* Ba2Mg2BiSbH2 (P4mm), 1 + 1 superlattice: DFT (LDA) (remark: doubtful: it includes the strain energy of another functional's geometry) formation energy -0.74 eV per atom
* MnFeIr4Co2 (Pmmm), 2 + 2 superlattice: PBEsol+DMFT (remark: not the ground state) largest lasting moment of a d shell in the paramagnet 2.031 μB, largest instantaneous moment of a d shell 2.741 μB
* Pb1 Pd1 S1 (Pca2_1): DFT (r2SCAN) density of states within about 0.4 eV of the Fermi level 0.258 states/eV per atom
* LiSmTe2 (R-3m): DFT (r2SCAN) (remark: doubtful: the cell isn't fully relaxed) density of states within about 0.4 eV of the Fermi level 0.757 states/eV per atom, spin polarisation near the Fermi level 63.62 %, largest spin moment on one atom 5.154 μB
* Al1 Nb1 Ta1 W1 (P4mm), superlattice, 3/3 stacking: MS-B86bl (remark: doubtful: it includes the strain energy of another functional's geometry) formation energy -0.11 eV per atom
* MoNi3Cu4 (P-4m2): AM05 magnetic moment 0.08 μB per atom
* Al1 Au1 Cu1 Sc4 Zn1 (R-3m), superlattice, 2/2 stacking: MACE-MPA-0 (machine-learned potential) formation energy -0.46 eV per atom
* S2 Sn1 (I-42d): MACE-MPA-0 (machine-learned potential) shear modulus (Hill average) 7.59 GPa, Young's modulus (Hill average) 18.38 GPa, elastic constant C11 19.94 GPa, elastic constant C12 -0.90 GPa, elastic constant C13 12.76 GPa, elastic constant C33 25.76 GPa